First-principles data

formula  space group  system  theory  remark  log₁₀(N_vac/N_host) for a trapped O fraction of 0.5 at T = 100 °C  log₁₀(N_vac/N_host) for a trapped O fraction of 0.5 at T = 400 °C  log₁₀(N_vac/N_host) for a trapped O fraction of 0.5 at T = 800 °C
NbB2 (niobium boride)  #191  bound O–vacancy pair, with the vacancy on the B site,  RPBE on rescaled r2SCAN geometries  not checked against measurements; the real crystal is probably full of vacancies, unlike this ideal one  -15.4  -9.0  -6.0
TaSi2  P6222  O trapped at a vacancy of Si  PBEsol on rescaled r2SCAN geometries  not checked against measurements  -23.9  -13.4  -8.5